According to rev-vdW-DF2, SiH(NMe2)3 adsorbed on bare TiN(100) (molecularly adsorbed at 0.86 per nm²) has a shortest bond from adsorbate H to surface Ti of 1.87 Å. At the optB88-vdW level, SiH(NMe2)3 adsorbed on bare C54-TiSi2(001) (coverage 0.64 per nm², intact) (remark: the thin slab distorts; the surface is metastable, as it has a lower form) shows a shortest bond from adsorbate H to surface Ti of 2.03 Å.